First-principles data

The reaction Si-H* + AlH3(NMe3) → Si-AlH2(NMe3)* + H2 (ligand exchange on a hydrogen-ended surface) on (2×1) dimer reconstruction of silicon (100) bearing one chemisorbed hydrogen atom on each dimer atom (calculated in a cell of 1.18 square nanometers) was studied in r2SCAN+rVV10, where its ZPE contribution to Ea (from the adsorbed state) equals -0.02 eV, its ΔZPE‡ relative to the separated reactants equals -0.01 eV, its zero-point energy correction to the adsorption energy before reaction equals 0.01 eV and its ZPE(separated products) − ZPE(separated reactants) equals -0.11 eV.